Calculated properties

Compound & Symmetry & Method & Result \\
\hline
Ba$_{3}$InBi$_{3}$ & P6$_{3}$/m, #176 & r2SCAN+rVV10 & electrons per atom (filled shells, Ba 5p) 6.0; band centre from the valence band top (filled shells, Ba 5p) -13.61 eV; electrons per atom (filled shells, In 5s) 1.2; band centre from the valence band top (filled shells, In 5s) -5.28 eV; electrons per atom (filled shells, In 5p) 2.0; electrons per atom (filled shells, Bi 6s) 1.8 \\
Pt$_{7}$Sb & Fm$\bar{3}$m, #225 & r²SCAN & electrons per atom (filled shells, Pt 5d) 9.0; band centre from the Fermi level (filled shells, Pt 5d) -3.38 eV; electrons per atom (filled shells, Sb 5s) 1.7; band centre from the Fermi level (filled shells, Sb 5s) -10.33 eV; electrons per atom (filled shells, Sb 5p) 2.9; band centre from the Fermi level (filled shells, Sb 5p) -6.25 eV \\
LaPtCu & P6$_{3}$/mmc, #194 & r²SCAN & electrons per atom (filled shells, La 5d) 2.1; band centre from the Fermi level (filled shells, La 5d) -2.98 eV; electrons per atom (filled shells, La 4f) 0.2; band centre from the Fermi level (filled shells, La 4f) -2.49 eV; electrons per atom (filled shells, Pt 5d) 9.1; band centre from the Fermi level (filled shells, Pt 5d) -3.42 eV \\
LaCuMgS3 & P21/m & r²SCAN & electrons per atom (filled shells, La 5d) 1.8; electrons per atom (filled shells, La 4f) 0.2; band centre from the valence band top (filled shells, La 4f) -2.11 eV; electrons per atom (filled shells, Cu 3d) 9.7; band centre from the valence band top (filled shells, Cu 3d) -2.14 eV; electrons per atom (filled shells, S 3p) 5.0 \\
CsTbZnSe3 & Cmcm & r2SCAN+rVV10 & electrons per atom (filled shells, Cs 5p) 6.0; band centre from the valence band top (filled shells, Cs 5p) -7.92 eV; electrons per atom (filled shells, Tb 5d) 1.9; electrons per atom (filled shells, Zn 3d) 10; band centre from the valence band top (filled shells, Zn 3d) -6.42 eV; electrons per atom (filled shells, Se 4p) 4.9 \\
Ag$_{2}$PdCl$_{5}$ & Cmcm, #63 & r2SCAN+rVV10 & electrons per atom (filled shells, Ag 4d) 9.9; band centre from the Fermi level (filled shells, Ag 4d) -2.33 eV; electrons per atom (filled shells, Pd 4d) 8.5; band centre from the Fermi level (filled shells, Pd 4d) -3.42 eV; electrons per atom (filled shells, Cl 3p) 5.4; band centre from the Fermi level (filled shells, Cl 3p) -3.30 eV \\
NbRhCuIn & F$\bar{4}$3m, #216 & r²SCAN & electrons per atom (filled shells, In 5s) 1.1; band centre from the valence band top (filled shells, In 5s) -6.78 eV; electrons per atom (filled shells, In 5p) 2.5; band centre from the valence band top (filled shells, In 5p) -3.27 eV \\
Cd2SbP2I & C2/c & r2SCAN+rVV10 & electrons per atom (filled shells, I 5p) 5.6; band centre from the valence band top (filled shells, I 5p) -2.26 eV \\